* Al₆TaTi₅ (Cmmm, no. 65), vanadium substituting for Ti (next to 8 Al, 1 Ta and 3 Ti), 1-in-15 replacement: DFT (LDA) (remark: doubtful: it includes the strain energy of another functional's geometry) substitutional energy 0.51 eV
* LuKO₂ (P6₃/mmc, no. 194): DFT-HSE06 computed largest spacing between adjacent energy levels near the Fermi level 5.536 eV, computed energy of the lowest unoccupied state relative to the highest occupied state 5.536 eV
* ScV4Ru5 (P4/mmm): DFT-r2SCAN density of states within about 0.2 eV of the Fermi energy 1.109 states/eV per atom
* InMg₆Ba₂ (C2/m, no. 12), Sr substituting for Ba, 1-in-8 replacement: WC (remark: doubtful: it includes the strain energy of another functional's geometry) substitutional energy 0.05 eV
* GdKTe₄ (P4/nbm, no. 125): DFT-PBEsol net magnetic moment μ 1.16 μB/atom
* GaAl7N8 (Fmm2), neutral N vacancy (site 2 of 5), 64-atom cell: DFT-HSE06 mean outward relaxation of the nearest neighbours around the defect -0.018 Å, maximum displacement of a host atom from its unrelaxed position 0.181 Å
* Mn3Ge (Pm-3m), (311) surface, 5.4 Å film: DFT-HSE06 net magnetic moment μ 2.73 μB/atom
* CaLa4Zn5 (P4/mmm), (110) surface, 5.2 Å film: DFT-r2SCAN density of states within about 0.2 eV of the Fermi energy 1.202 states/eV per atom
* AlInAu₃ (100) surface (P2₁/m, no. 11), slab thickness = 10.8 Å: DFT-r2SCAN (remark: doubtful: the cells may differ in a second way, such as a distortion that only some of them made, so their differences needn't come from the stated change) vacuum work function 4.43 eV
* IrCa₂O₄ (Cmmm, no. 65), neutral Ir antisite on the Ca site, 28 atoms per supercell, pure elements as reference: DFT-r2SCAN defect formation enthalpy ΔH_f 6.29 eV
* 3R-TaSe2 (R3m): optB88-vdW density of states within about 0.4 eV of the Fermi energy 0.660 states/eV per atom
* Al₁₀Cu₄Ru (I4/mmm, no. 139), Sn substituting for Al (site 1 of 3), 1-in-20 replacement: PET-OMAD-S (machine-learned potential) substitutional energy 0.28 eV
* Pd3AuBi6Sb2 (R-3), (0001) surface, 7.9 Å film: MS-B86bl (remark: doubtful: the cells may differ in a second way, such as a distortion that only some of them made, so their differences needn't come from the stated change) vacuum work function 3.98 eV
* Li₆PO₅Br (F-43m, no. 216), neutral O self-interstitial, periodic cell with 52 atoms: PBE0-1/3 computed largest spacing between adjacent energy levels near the Fermi level 4.876 eV, computed energy of the lowest unoccupied state relative to the highest occupied state 3.674 eV, net spin magnetization integrated over the cell 2 μB, largest local magnetic moment (spin contribution) 1.416 μB
* In₃Au₃S₃Te₂Se (Cm, no. 8): GAM (remark: doubtful: this method may have relaxed the cell to another structure than the given one) cell volume per atom 32.1 Å^3/atom
* ZrHg₃Se₂Br₆ (001) surface (P2₁/c, no. 14), slab thickness = 6.8 Å: DFT-HSE06 ⟨d_NN⟩ 2.504 Å, vertical distance between the film's topmost and bottommost nuclei 4.912 Å, shortest interatomic distance d_min 2.416 Å